First-principles data

Task: estimate the r2SCAN+D3(BJ) result for triclinic Lu5SbTeO12 (space group No. 1).
Answer: hole mass (harmonic mean over directions) 2.400 m_e and energy of mixing from Sb6TeO12 and Lu6TeO12 in the R-3 structure 23.33 meV/atom

Task: estimate the rVV10 result for a 2D sheet of orthorhombic In2SeS (space group No. 44) (2L) (remark: doubtful).
Answer: hole mass (harmonic mean over directions) 2.249 m_e

Q: What does DFT-r2SCAN give for monoclinic AgCsS3 (space group No. 15)?
A: The hole mass (harmonic mean over directions) is 1.848 m_e.

Q: What does HSE06+D3 give for a 2D sheet of rhombohedral aluminum chloride (AlCl3) (space group No. 148) (3L) (remark: doubtful)?
A: The hole mass (harmonic mean over directions) is 1.989 m_e.